Calculated properties

compound	symmetry	case	functional	remark	result
am-InGaZnO4	-	O atom (bonded to 2 Ga and 1 Zn; 2.85 Å from the defect) at an O vacancy holding two H (charge 0; as two H on metals; the missing O was bonded to 1 Ga and 2 Zn; nearest metals Zn at 1.5 Å, Zn at 2.7 Å, Zn at 2.8 Å, Zn at 3.5 Å and Ga at 3.5 Å)	DFT (r2SCAN)	not checked against measurements; a learned potential made the glass; the structure isn't a minimum in HSE06; includes a lasting rearrangement of the glass; with the core hole its sign may differ	initial-state O 1s binding-energy shift (relative to its element's mean in the defect-free film) 0.15 eV; initial-state O 1s binding-energy shift (relative to the same atom without the defect) 0.11 eV
amorphous SiO2 surface with an OH density of 4.1 nm⁻²	-	reaction [C4H9O3P]H* + Hf(NEtMe)4 → [C4H9O3P]Hf(NEtMe)3* + HNEtMe (Hf(NEtMe)4 = tetrakis(ethylmethylamido)hafnium) at a full inhibitor layer of butylphosphonic acid (bound by BuPO3H2 + OH* → PC4H10O3* + H2O; 3.4 per nm²), lateral cell area 1.45 nm², under 10 Pa of gas	transition-state theory on HSE06-D3(BJ)//r2SCAN+rVV10	not checked against measurements; a chelated product may be lower; from a constrained structure, not a true saddle; one patch of a glass that a learned potential made; the slab has a lower form; the top may be a constrained point on the way into the layer; with estimated vibrations	log10 of the reverse rate constant in s⁻¹ (250 °C) -1.8
4H-SiC	P6_3mc	Ba substituting for C (Ba_C), Wyckoff 2b site, 4-fold coordinated by Si, mean neighbour distance 1.88 Å	DD-RSH-CAM	-	highest stable charge 5 e; lowest stable charge -2 e
amorphous In-Ga-Zn oxide (In:Ga:Zn = 1:3:2)	-	O atom (bonded to 2 Ga and 1 Zn; 3.09 Å from the defect) at an O vacancy (charge +2; the missing O was bonded to 2 In and 1 Ga; nearest metals Ga at 2.0 Å, Ga at 2.4 Å, In at 2.4 Å, In at 3.0 Å and Ga at 3.0 Å)	HSE06 on r2SCAN geometries	such values missed their lab check; a learned potential made the glass; includes a lasting rearrangement of the glass; the sign means little, as η is near 1	quadrupole coupling C_Q of ¹⁷O 5.58 MHz